monoclinic zirconia in P2₁/c, Al_Zr–C_O complex, charge 0, spin 1/2, on the O site with 3 Zr at a mean 2.09 Å, about C1 symmetry, nucleus: Zr with 7 O at 2.03 to 2.34 Å, 3.31 Å from the atom with the most spin
functional: PBEsol on HSE06 geometries
remark: this charge is never the stable one; the isotropic part lacks core polarization
b(⁹¹Zr) (axial hf coupling, A∥ = a + 2b): -1.77 MHz